Simulation summary

Formula; Space group; System; Theory; Remark; Density of states within about 0.4 eV of the Fermi level [states/eV per atom]
Sr3Mg2Au4Ga2; P-3m1; neutral Sr vacancy (12-fold site), 33-atom cell; HSE06 hybrid DFT; -; 0.430
InMgNSc2; P4/mmm; Sc_Mg^0 center, 30-atom cell; HSE06 hybrid DFT; -; 0.193
Ru3Si2W; P4/mmm; Ge_Si center, 12.5% Ge; r2SCAN meta-GGA; -; 0.403
Ti3Si; Cmcm; Bi substituting for Si, 1 in 8; r2SCAN+rVV10; doubtful: the cells may differ in a second way, such as a distortion that only some of them made, so their differences needn't come from the stated change; 0.941